DFT results

1. ZrRuNiSi2 (I-4m2, #119): LDA calculated Eg 0.00 eV